Simulation summary

| crystal | space group | system | theory | result |
|---|---|---|---|---|
| 4H-SiC | P63mc | Cl on C's site next to Ti on Si's site, 4H polytype, charge +2, spin 1/2, on the quasi-cubic site of C and the quasi-cubic site of Si, about Cs symmetry | HSE06 | net spin on all the C atoms 0.11 electrons; net spin on all the Cl atoms 0.03 electrons; net spin on all the Si atoms 0.10 electrons; net spin on all the Ti atoms 0.75 electrons |
| cubic C | Fd-3m, #227 | substitutional Sn complexed with substitutional N (SnC–NC), 0 charge state, S = 1/2, symmetry close to Cs | r²SCAN on HSE06 geometries | net spin on all the C atoms 0.81 electrons; net spin on all the N atoms 0.18 electrons; net spin on all the Sn atoms 0.00 electrons |